Simulation summary

Formula, Method, Remark, Hole barrier height [eV]
Be3Y on amorphous SiO2, r²SCAN with HSE06 band edges, a learned potential made the glass; doubtful, 6.06